Simulation summary

Formula  Symmetry  System  Theory  Remark  Substitution energy [eV]
Sn3Ge2S5Se5  P1  Te substituting for S (site 2 of 5), 1 in 10  optB88-vdW  doubtful: it includes the strain energy of another functional's geometry  0.77